First-principles data

When the step edge parallel to [011] between (100) terraces of cubic Rh (space group Fm-3m, cubic) (vicinal model: unreconstructed (5 -1 1), single-height steps, terrace width = 6.7 Å) is calculated with DFT (PBEsol) (remark: such dipoles came out smaller than the few measured ones), the step dipole per period along the edge (positive values lower the work function) is 0.097 D.